1. K2ScHBr6 in P-1: r2SCAN+rVV10 hull distance 42 meV atom⁻¹, energy of cohesion 3.33 eV/atom, ρ 3.32 g/cc
2. FeV(PO4)2F2 in P-1: r2SCAN+U C44 57.9 GPa, C55 68.5 GPa, C66 57.7 GPa, C14 21.2 GPa, C15 22.9 GPa, C16 48.1 GPa
3. Hg3USe2F6 in C2/m: r2SCAN+rVV10 shifted to the HSE06 gap calculated absorption onset energy minus bandgap 0.25 eV, E_onset (direct absorption, α = 10/μm) 1.05 eV, α_direct at λ = 589 nm 0.96 per μm, η_max of an ideal 0.5 μm thick solar cell (direct transitions only) 17.4 %
4. La3Rh4Ge4 in I-43m: DFT-r2SCAN volume per atom 20.6 A^3/atom
5. TaV2B in Cmcm: DFT-r2SCAN Ta 5d partial density of states at the Fermi level per eV per Ta atom 0.41, V 3d partial density of states at the Fermi level per eV per V atom 1.02, B 2p partial density of states at the Fermi level per eV per B atom 0.10
6. Pt3Sb2 in P-3m1: DFT-r2SCAN Im ε_inter at ħω = 3 eV 13, Im ε_inter at ħω = 5 eV 7.7
7. Ca3PdSn3 in C2/m: DFT-r2SCAN heat of formation -0.80 eV/atom
8. Cu8SeS5 in F-43m: DFT-HSE06 calculated bandgap 0.00 eV